{"compound": "NiCu4", "space_group": "#139", "method": "PET-OMat-S (machine-learned potential)", "elastic constant C44 [GPa]": 90.95, "Poisson's ratio (Voigt–Reuss–Hill average)": 0.336, "polycrystalline P-wave velocity [km s⁻¹]": 5.068, "transverse elastic wave velocity in the polycrystal [km s⁻¹]": 2.521, "Debye temperature (elastic) [K]": 372.8}
{"compound": "cesium copper tribromide", "space_group": "#139", "method": "GGA-PBEsol", "elastic constant C44 [GPa]": 10.16, "Poisson's ratio (Voigt–Reuss–Hill average)": 0.330, "polycrystalline P-wave velocity [km s⁻¹]": 2.279, "transverse elastic wave velocity in the polycrystal [km s⁻¹]": 1.147, "Debye temperature (elastic) [K]": 124.5}
{"compound": "Ba4SbAsBr2", "space_group": "#119", "system": "on the lattice of Sr4SbAsBr2", "method": "PET-OMat-S (machine-learned potential)", "elastic constant C44 [GPa]": 5.69, "Poisson's ratio (Voigt–Reuss–Hill average)": 0.332}
{"compound": "AlCr2LuO6", "space_group": "#146", "system": "on the lattice of ScCr2AlO6", "method": "HSE06 hybrid DFT", "elastic constant C44 [GPa]": 132.8, "largest local spin magnetic moment μ_spin [μB]": 2.584, "Poisson's ratio (Voigt–Reuss–Hill average)": 0.307, "polycrystalline P-wave velocity [km s⁻¹]": 7.726, "transverse elastic wave velocity in the polycrystal [km s⁻¹]": 4.077, "Debye temperature (elastic) [K]": 633.7}